{"formula": "HfAgAu6", "sg": "C2/m", "xc": "r²SCAN", "mean Bader basin volume (Hf) [Å³]": 12.6, "mean Bader basin volume (Ag) [Å³]": 15.6, "mean Bader basin volume (Au) [Å³]": 19.0}
{"formula": "La2OS2", "sg": "P21/c", "xc": "r²SCAN", "volume [Å³ per atom]": 22.8}
{"formula": "Ca3Ag4Au4", "sg": "Immm", "xc": "r²SCAN", "colour CIELAB (L*)": 86, "colour CIELAB (a*)": 0.00, "colour CIELAB (b*)": 6, "colour CIELAB (C*)": 6}
{"formula": "Cs2KLuCl6", "sg": "Fm-3m", "xc": "r2SCAN+rVV10", "mean Bader charge (Cs) [e]": 0.90, "mean Bader charge (K) [e]": 0.84, "mean Bader charge (Lu) [e]": 2.13, "mean Bader charge (Cl) [e]": -0.79}
{"formula": "Ca2RhNbO6", "sg": "P21/c", "xc": "r²SCAN", "electron mass (at 6° from the normal to the ab plane) [m_e]": 0.48, "electron mass (along b) [m_e]": 0.73, "electron mass (at 6° from a) [m_e]": 0.76}
{"formula": "CuAg2Au2Zn", "sg": "Pmc21", "xc": "r²SCAN", "nearest neighbours (Au–Zn) [Å]": 2.59, "nearest neighbours (Cu–Au) [Å]": 2.68, "nearest neighbours (Cu–Ag) [Å]": 2.76, "nearest neighbours (Ag–Ag) [Å]": 2.83}
{"formula": "MgMn2(BO3)2", "sg": "R-3", "xc": "HSE", "sizes of the largest moments within atomic spheres (Mn) [μB]": 4.17}
{"formula": "CaCoCl4", "sg": "Cmcm", "xc": "r2SCAN+U+rVV10 shifted to the HSE06 gap", "refractive index at long wavelengths": 1.71, "electronic permittivity": 2.93, "refractive index at 589 nm": 1.74, "birefringence at long wavelengths": 0.034, "birefringence at 589 nm": 0.037, "Abbe number": 40}